First-principles data

Ba4P2O (Cmce) by r2SCAN+SOC (remark: The undoped crystal's own electrons and holes change the coefficient by 10 μV/K or more up to 10¹⁸ per cm³ at 900 K, and the second set's often at heavier doping and lower temperature too. Those values hang on the gap, and on giving electrons and holes the same relaxation time. r2SCAN usually makes a gap too narrow. HSE06 gives these bands a gap of 1.58 eV) → undoped carriers of each sign (600 K) 6.7e+14 per cm³
calcium copper zinc phosphide Ca3Cu2Zn2P4 (P-3m1) by HSE06+SOC → undoped carriers of each sign (300 K) 8.8e+13 per cm³
BaSn2S5 (Pccn) by r2SCAN+SOC → undoped carriers of each sign (900 K) 1.4e+15 per cm³
2H-molybdenum sulfide selenide by HSE06+SOC → undoped carriers of each sign (600 K) 2.4e+14 per cm³
lanthanum magnesium zinc sulfide La2MgZnS5 (Cmc21) by HSE06+SOC → undoped carriers of each sign (900 K) 3.1e+14 per cm³
ZrI2 (Pmn21) by HSE06+SOC → undoped carriers of each sign (300 K) 2.4e+14 per cm³